DFT results

compound, symmetry, system, functional, remark, most positive thermodynamically stable charge state [e], lowest stable defect charge state [e]
ordered In₀.₅Al₀.₅P, P4̄m2, substitutional germanium on the aluminum site, HSE06, this method missed its lab check, 1, -1